Crystal; Symmetry; Case; Method; Remark; Result
Ti6HfCN6; R3m; O substituting for N (site 6 of 6), 16.7% O; hybrid DFT (HSE06); -; density of states within about 0.4 eV of the Fermi level 0.317 states/eV per atom
Hf4ZrC4N; R3m; neutral interstitial N (N(i)), 40-atom cell; DFT (r2SCAN); -; density of states within about 0.4 eV of the Fermi level 0.136 states/eV per atom
NbW3S6Se2; Imm2; -; DFT (r2SCAN); doubtful; density of states within about 0.4 eV of the Fermi level 0.255 states/eV per atom
Pt9InSn2; P4/mmm; Al atom occupying a Pt lattice site (AlPt) (site 3 of 4), 1 in 36; DFT (r2SCAN); -; density of states within about 0.4 eV of the Fermi level 0.332 states/eV per atom
Ni7Ag2; P-31m; -; hybrid DFT (HSE06); -; "density of states within about 0.4 eV of the Fermi level 0.336 states/eV per atom; spin polarisation near the Fermi level -49.58 %; largest spin moment on one atom 0.929 μB"
Y4ZnN3; P63/mmc; -; r²SCAN+D3(BJ); -; density of states within about 0.4 eV of the Fermi level 0.394 states/eV per atom
Ta7Nb5; Cmmm; -; SG4; -; density of states within about 0.4 eV of the Fermi level 1.385 states/eV per atom
Pu4O4ICl3; I4mm; -; DFT (PBEsol); doubtful; "density of states within about 0.4 eV of the Fermi level 1.841 states/eV per atom; spin polarisation near the Fermi level 100 %"
Mn4Fe3NiGe4; Imm2; -; DFT (PBEsol); -; "density of states within about 0.4 eV of the Fermi level 0.805 states/eV per atom; spin polarisation near the Fermi level -7.68 %; largest spin moment on one atom 2.309 μB; energy of mixing from MnFeGe and MnNiGe in the P63/mmc structure -5.173 meV/atom"
HfMoN; P3m1; C atom occupying a N lattice site (CN), 1 in 9; SCAN+rVV10; -; density of states within about 0.4 eV of the Fermi level 0.350 states/eV per atom
La2AgIn3; P3m1; -; DFT (PBEsol); -; density of states within about 0.4 eV of the Fermi level 0.457 states/eV per atom
Mo6Cr7; R-3m; -; DFT (PBEsol); -; density of states within about 0.4 eV of the Fermi level 1.133 states/eV per atom